Simulation summary

compound & system & theory & remark & C_Q(¹¹⁵In) [MHz] \\
\hline
amorphous InGaZnO4 quenched at 3 K/ps & In atom (bonded to 6 O; 3.70 Å from the defect) at interstitial H (charge +1; as a hydroxyl; nearest metals Ga at 2.3 Å, In at 2.5 Å, In at 2.8 Å, In at 3.1 Å and Zn at 3.2 Å) & LAK on r2SCAN geometries & such values missed their lab check, which had only other elements; a learned potential made the glass & 112 \\